First-principles data

| crystal | case | method | remark | result |
|---|---|---|---|---|
| slab model of the monoclinic Hf0.5Zr0.5O2 (111) surface (P21/c, free-standing, 6 cation layers) | Hf and Zr in alternate planes, bare, doped with 1 Ge for Hf per 49 Å² cell, dopants in the outermost cation layer | r²SCAN+rVV10 | not checked against measurements; includes a lasting rearrangement of the host | average ECN of Ge 3.8; average Ge bond length 1.777 Å; average Bader charge of Ge 2.38 e; avg. bond-vector change (far from dopants) 0.01 Å |
| Cu_n cluster (n = 5) on silylated α-cristobalite SiO2(101) (OSiMe3 coverage 2.4 nm⁻², OH coverage 2.4 nm⁻²) | lowest-energy isomer identified, without surface reaction | DFT (PBEsol) | the same calculation in r2SCAN+rVV10 missed its lab check; an atom lies within the surface; may include a change of the surface itself; includes the cost of raising sunken adatoms to the surface; rests on an intact structure that is metastable against reacting with the surface | E_(N−1) + E1 − EN (adsorbed clusters and isolated adatom) 1.93 eV |